Crystal; Case; Theory; Remark; Result
H/Si(100)-(2×1) (1 H per dimer atom, then H → Cl at 5.1 nm⁻²); recoil ejection of SiCl from the surface, recoil group: whole SiCl, direction: outward normal, Si-Si bonds to surface: 3, depth of group's Si below highest atom: 1.93 Å, cell: 1.18 nm², temperature: 0 K; r²SCAN; this method missed its lab check on differences between elements' cohesive energies; energy cost of removing a neutral SiCl group with both fragment and surface held rigid 6.25 eV
(2×1)-reconstructed Si0.5Ge0.5(100) surface with one H bonded to each dimer atom and 2.4 HCl per nm² added afterward; recoil ejection of GeH2 from the surface, recoil group: whole GeH2, direction: outward normal, Ge-Ge bonds to surface: 2, depth of group's Ge below highest atom: 3.11 Å, cell: 1.22 nm², temperature: 0 K; HSE06 on r²SCAN geometries; not checked against measurements; energy cost of removing a neutral GeH2 group with both fragment and surface held rigid 4.22 eV